First-principles data

HSE06 predicts that N_O defect near the interface between amorphous SiO2 and the amorphous InGaZnO4 beneath it (1.3 Å deep in a-InGaZnO4, measured from interface 1) (remark: one site in one model; the glass itself may hold the carrier; includes a wider rearrangement of the stack; an unsure charge correction; its depth differs with its charge; this method missed its lab check) has a transition level above valence band of amorphous InGaZnO4 (+3/+2) of 1.97 eV, a transition level above valence band of amorphous InGaZnO4 (+3/0) of 2.01 eV and a transition level above valence band of amorphous InGaZnO4 (+2/0) of 2.03 eV.
r²SCAN predicts that N on O's site with added H near the interface of amorphous Al2O3 on amorphous InGaZnO4 (2.7 Å into the amorphous Al2O3 from interface 1) (remark: one site in one model; a metastable level in HSE06; the glass itself may hold the carrier; the passivant doesn't stay bonded at the defect; includes a wider rearrangement of the stack; an unsure charge correction; its depth differs with its charge; the same calculation in HSE06 missed its lab check) has a transition level above valence band of amorphous InGaZnO4 (+4/+3) of 1.03 eV.
r²SCAN gives Sn_Ga defect near the interface between amorphous HfO2 and the amorphous InGaZnO4 beneath it (1.2 Å deep in a-InGaZnO4, measured from interface 1) (remark: one site in one model; one charge is only metastable; the glass itself may hold the carrier; includes a wider rearrangement of the stack; the same calculation in HSE06 missed its lab check) a transition level above valence band of amorphous InGaZnO4 (0/-1) of 1.56 eV.